We ran r2SCAN meta-GGA on a (21-30) grain boundary in Ru and found that its boundary energy is 1.87 J/m² and its excess volume is 0.314 Å.
When the Σ = 11 (113) boundary in copper is calculated with r²SCAN (VASP, on a learned potential's structure, cutoff ev: 450, mesh ang: 45), the boundary energy is 0.355 J/m².